Simulation summary

1. NaCrO2 in No. 194: Boltzmann equation in r2SCAN+U wave-like tunneling fraction of the lattice thermal conductivity at 300 K from the Boltzmann transport equation with r2SCAN+U 0.69 %, r2SCAN+U BTE mode-averaged phonon linewidth normalized by frequency at 300 K 0.98 %
2. SrZnCo(PO4)2 in No. 2: Boltzmann equation in r2SCAN+U wave-like tunneling fraction of the lattice thermal conductivity at 300 K from the Boltzmann transport equation with r2SCAN+U 17.36 %, r2SCAN+U BTE mode-averaged phonon linewidth normalized by frequency at 300 K 3.13 %
3. orthorhombic CuGeO3: Boltzmann equation in r2SCAN+U+rVV10 wave-like tunneling fraction of the lattice thermal conductivity at 300 K from the Boltzmann transport equation with r2SCAN+U 2.00 %, r2SCAN+U BTE mode-averaged phonon linewidth normalized by frequency at 300 K 1.90 %
4. NiTeO3 in No. 62: Boltzmann equation in r2SCAN+U wave-like tunneling fraction of the lattice thermal conductivity at 300 K from the Boltzmann transport equation with r2SCAN+U 8.14 %, r2SCAN+U BTE mode-averaged phonon linewidth normalized by frequency at 300 K 2.51 %
5. BaCoTeO6 in No. 149: Boltzmann equation in r2SCAN+U wave-like tunneling fraction of the lattice thermal conductivity at 300 K from the Boltzmann transport equation with r2SCAN+U 2.86 %, r2SCAN+U BTE mode-averaged phonon linewidth normalized by frequency at 300 K 1.56 %
6. Fe2GeO5 in No. 2: Boltzmann equation in r2SCAN+U wave-like tunneling fraction of the lattice thermal conductivity at 300 K from the Boltzmann transport equation with r2SCAN+U 7.71 %, mean fractional phonon linewidth ⟨Γ/ω⟩ at T = 300 K from r²SCAN+U 1.9 %
7. Na2Mn3O7 in No. 2: Boltzmann equation in r2SCAN+U wave-like tunneling fraction of the lattice thermal conductivity at 300 K from the Boltzmann transport equation with r2SCAN+U 6.58 %, r2SCAN+U BTE mode-averaged phonon linewidth normalized by frequency at 300 K 1.47 %
8. ZnNiO2 in No. 166: Boltzmann equation in r2SCAN+U wave-like tunneling fraction of the lattice thermal conductivity at 300 K from the Boltzmann transport equation with r2SCAN+U 2.79 %, r2SCAN+U BTE mode-averaged phonon linewidth normalized by frequency at 300 K 3.53 %
9. Bi2NiMnO6 in No. 15: Boltzmann equation in r2SCAN+U wave-like tunneling fraction of the lattice thermal conductivity at 300 K from the Boltzmann transport equation with r2SCAN+U 18.79 %, r2SCAN+U BTE mode-averaged phonon linewidth normalized by frequency at 300 K 3.41 %
10. NiSn(BO3)2 in No. 148: Boltzmann equation in r2SCAN+U wave-like tunneling fraction of the lattice thermal conductivity at 300 K from the Boltzmann transport equation with r2SCAN+U 1.26 %, r2SCAN+U BTE mode-averaged phonon linewidth normalized by frequency at 300 K 0.86 %
11. CrZr2O6 in No. 2: Boltzmann equation in r2SCAN+U wave-like tunneling fraction of the lattice thermal conductivity at 300 K from the Boltzmann transport equation with r2SCAN+U 6.36 %, r2SCAN+U BTE mode-averaged phonon linewidth normalized by frequency at 300 K 2.53 %
12. CaCu(SeO3)2 in No. 15: Boltzmann equation in r2SCAN+U wave-like tunneling fraction of the lattice thermal conductivity at 300 K from the Boltzmann transport equation with r2SCAN+U 10.29 %, mean fractional phonon linewidth ⟨Γ/ω⟩ at T = 300 K from r²SCAN+U 2.4 %
13. Ba2Fe2O5 in No. 123: Boltzmann equation in r2SCAN+U wave-like tunneling fraction of the lattice thermal conductivity at 300 K from the Boltzmann transport equation with r2SCAN+U 8.64 %, mean fractional phonon linewidth ⟨Γ/ω⟩ at T = 300 K from r²SCAN+U 3.5 %
14. MoO(PO4) in No. 9: Boltzmann equation in r2SCAN+U wave-like tunneling fraction of the lattice thermal conductivity at 300 K from the Boltzmann transport equation with r2SCAN+U 5.00 %, r2SCAN+U BTE mode-averaged phonon linewidth normalized by frequency at 300 K 1.70 %
15. Fe5(PO4)4 in No. 2: Boltzmann equation in r2SCAN+U wave-like tunneling fraction of the lattice thermal conductivity at 300 K from the Boltzmann transport equation with r2SCAN+U 21.55 %, r2SCAN+U BTE mode-averaged phonon linewidth normalized by frequency at 300 K 3.78 %
16. BiCo2BP2O10 in No. 11: Boltzmann equation in r2SCAN+U wave-like tunneling fraction of the lattice thermal conductivity at 300 K from the Boltzmann transport equation with r2SCAN+U 10.64 %, r2SCAN+U BTE mode-averaged phonon linewidth normalized by frequency at 300 K 2.00 %
17. SrZnMn(PO4)2 in No. 2: Boltzmann equation in r2SCAN+U wave-like tunneling fraction of the lattice thermal conductivity at 300 K from the Boltzmann transport equation with r2SCAN+U 17.12 %, r2SCAN+U BTE mode-averaged phonon linewidth normalized by frequency at 300 K 2.99 %
18. KZrVF7 in No. 52: Boltzmann equation in r2SCAN+U wave-like tunneling fraction of the lattice thermal conductivity at 300 K from the Boltzmann transport equation with r2SCAN+U 55.12 %, mean fractional phonon linewidth ⟨Γ/ω⟩ at T = 300 K from r²SCAN+U 6.7 %
19. Ca2V3O8 in No. 12: Boltzmann equation in r2SCAN+U wave-like tunneling fraction of the lattice thermal conductivity at 300 K from the Boltzmann transport equation with r2SCAN+U 10.00 %, mean fractional phonon linewidth ⟨Γ/ω⟩ at T = 300 K from r²SCAN+U 3.5 %
20. Ni4B2S6O25 in No. 147: Boltzmann equation in r2SCAN+U wave-like tunneling fraction of the lattice thermal conductivity at 300 K from the Boltzmann transport equation with r2SCAN+U 11.87 %, mean fractional phonon linewidth ⟨Γ/ω⟩ at T = 300 K from r²SCAN+U 2.4 %
21. double perovskite La2MgZrO6: Boltzmann equation in r2SCAN+U wave-like tunneling fraction of the lattice thermal conductivity at 300 K from the Boltzmann transport equation with r2SCAN+U 12.36 %, ratio of maximum to minimum directional lattice thermal conductivity at 300 K from the Boltzmann transport equation with r2SCAN+U 1.28, lowest directional κL at 300 K (r2SCAN+U, phonon BTE) 3.18 W/(m K), r2SCAN+U BTE mode-averaged phonon linewidth normalized by frequency at 300 K 2.95 %, directionally averaged κL at 300 K (BTE, r2SCAN+U) 3.64 W/(m K), orientationally averaged lattice contribution to the thermal conductivity for a crystallite size of 20 nm at 300 K (DFT+U, r2SCAN functional) 1.63 W/(m K)
22. Na4CuO3 in No. 9: Boltzmann equation in r2SCAN+U wave-like tunneling fraction of the lattice thermal conductivity at 300 K from the Boltzmann transport equation with r2SCAN+U 51.00 %, mean fractional phonon linewidth ⟨Γ/ω⟩ at T = 300 K from r²SCAN+U 7.5 %
23. BaSr2Y2Cu2PtO10 in No. 8: Boltzmann equation in r2SCAN+U wave-like tunneling fraction of the lattice thermal conductivity at 300 K from the Boltzmann transport equation with r2SCAN+U 21.32 %, mean fractional phonon linewidth ⟨Γ/ω⟩ at T = 300 K from r²SCAN+U 3.5 %
24. MnIn2F6 in P-1: Boltzmann equation in r2SCAN+U wave-like tunneling fraction of the lattice thermal conductivity at 300 K from the Boltzmann transport equation with r2SCAN+U 25.01 %, mean fractional phonon linewidth ⟨Γ/ω⟩ at T = 300 K from r²SCAN+U 7.6 %